compound	symmetry	theory	result
CaAl2SiO4(OH)4	I41/a	r2SCAN	C16 -2.5 GPa
orthorhombic-I ZrO2	Pbca	r2SCAN	C44 127 GPa; C55 99.0 GPa; C66 93.4 GPa
AsBaBiZn	I4/mmm	r²SCAN+rVV10	C11 88.6 GPa; C12 39.4 GPa; C13 26.1 GPa; C33 67.3 GPa; C44 25.8 GPa; C66 45.5 GPa
Al3Ni5	Cmmm	r2SCAN	C11 229 GPa; C12 169 GPa; C13 157 GPa; C22 276 GPa; C23 124 GPa; C33 288 GPa